With HSE06, we obtain for MgZnSi2P4 (space group I-4) a computed electronic band gap of 2.01 eV. Calculations on Sr₂GaPbN (space group P2₁/m, No. 11) with HSE06 yield a computed electronic band gap of 0.00 eV. With r2SCAN+rVV10, we obtain for Ca₃La₂Ni₇ (space group P3̄m1, No. 164) a computed electronic band gap of 0.00 eV. Calculations on Al2V3O8 (space group P43212) with HSE06 yield a computed electronic band gap of 1.47 eV. Calculations on Sc₂NbSi₂ (space group P4/mbm, No. 127) with r2SCAN yield a computed electronic band gap of 0.00 eV. Calculations on AgGaP₂S₆ (space group P312, No. 149) with HSE06 yield a computed electronic band gap of 2.16 eV. Calculations on VBO₄ (space group I4̄, No. 82) with HSE06 yield a computed electronic band gap of 4.50 eV. With r2SCAN, we obtain for Mn₁₁Ge₈ (space group Pnma, No. 62) a computed electronic band gap of 0.00 eV. With G0W0 with spin-orbit coupling, we obtain for selenious anhydride (space group P2₁2₁2₁, No. 19) a computed electronic band gap of 5.49 eV. With HSE06, we obtain for bismuth trioxide (space group Pa3̄, No. 205) a computed electronic band gap of 3.79 eV. As measured, Bi2O3 (phase not stated) has a band gap of 2.8 eV (300 K, direct). Calculations on HfSnO3 (space group R-3) with HSE06 yield a computed electronic band gap of 3.64 eV. Calculations on Sr₃LuHfO₅N (space group Cc, No. 9) with HSE06 yield a computed electronic band gap of 3.92 eV.